An O atom (bonded to 2 Ga and 2 Zn; 3.51 Å from the defect) at an O vacancy (charge +2; the missing O was bonded to 2 Ga and 1 Zn; nearest metals Ga at 2.1 Å, Ga at 2.7 Å, Zn at 2.7 Å, Ga at 3.4 Å and Zn at 3.9 Å) in a-InGaZnO4 obtained at a quenching rate of 270 K ps⁻¹ was studied in r2SCAN meta-GGA (remark: not checked against measurements; a learned potential made the glass; without the cell's charged background, about 0.2 eV higher per unit of positive charge; with the core hole its sign may differ), where its initial-state O 1s binding-energy shift (relative to its element's mean in the defect-free film) equals 1.05 eV and its initial-state O 1s binding-energy shift (relative to the same atom without the defect) equals 0.24 eV.